When a neutral F vacancy (VF) in a sheet of SrBiS₂F (20-atom host supercell) is calculated with r2SCAN meta-GGA (remark: doubtful), the work function Φ is 3.36 eV.